Calculated properties

| compound | case | method | remark | result |
|---|---|---|---|---|
| α-cristobalite SiO2(101) with 4.9 single silanols per nm² | reaction O-Ge(OEt)3* + H2O → O-Ge(OH)(OEt)2* + EtOH (co-reactant's ligand exchange; following O-H* + Ge(OEt)4 → O-Ge(OEt)3* + EtOH; the grafted Ge is bonded to one O of the surface), 1.63 nm² cell | transition-state theory on HSE06-D3(BJ)//r²SCAN+rVV10 with a ωB97M-V cluster correction | r2SCAN+rVV10 missed its lab check on barriers; a higher saddle may lie on the way; the products lie above the transition state | log10 of the rate of crossing the barrier in s⁻¹ (from the gas at 1 Torr, per free site, 100 °C) -3.1; log10 of the rate of crossing the barrier in s⁻¹ (from the gas at 1 Torr, per free site, 200 °C) -2.3; log10 of the rate of crossing the barrier in s⁻¹ (from the gas at 1 Torr, per free site, 300 °C) -1.8; log10 of the rate of crossing the barrier in s⁻¹ (from the gas at 1 Torr, per free site, 400 °C) -1.5; log10 of the rate constant of crossing the barrier in s⁻¹ (from the adsorbed state, 100 °C) -0.9; log10 of the rate constant of crossing the barrier in s⁻¹ (from the adsorbed state, 200 °C) 1.7 |
| H/Ge(110) | reaction GaCl3(g) + H* → GaCl2* + HCl(g) (exchange with a surface group; the two bonds swap partners) at a surface Ge atom, 1.36 nm² cell | transition-state theory on ωB97M-V//r²SCAN+rVV10 | not checked against measurements | log10 of the rate of crossing the barrier in s⁻¹ (from the gas at 1 Torr, per free site, 300 °C) -6.7; log10 of the rate of crossing the barrier in s⁻¹ (from the gas at 1 Torr, per free site, 400 °C) -5.4; log10 of the rate of crossing the barrier in s⁻¹ (from the gas at 1 Torr, per free site, 500 °C) -4.3; log10 of the rate constant of crossing the barrier in s⁻¹ (from the adsorbed state, 300 °C) -0.6; log10 of the rate constant of crossing the barrier in s⁻¹ (from the adsorbed state, 400 °C) 1.5; log10 of the rate constant of crossing the barrier in s⁻¹ (from the adsorbed state, 500 °C) 3.0 |